hydrogen interstitial near the interface between monoclinic ZrO2(001) and amorphous SiO2 (6.3 Å into the amorphous SiO2 from interface 1, bonded to 1 O at charge +1, bonded to 1 Si at charge -1) was studied in HISS (remark: one site in one model; a metastable level in HSE06; the same calculation in HSE06 missed its lab check), where its transition level above valence band of monoclinic ZrO2 (+1/0) equals 5.19 eV.